Computed values

Task: estimate the r2SCAN+rVV10 result for polar orthorhombic (Pca21) Hf0.5Zr0.5O2 with Cr on 18.8% of the cation sites and compensating vacancies on 4.69% of the O sites (stress-free, one quasi-random Hf13Zr13Cr6O61 cell).
Answer: effective coordination number of Cr 5.2, mean bond length of Cr 1.983 Å, mean bond length of Hf 2.113 Å and mean bond length of Zr 2.133 Å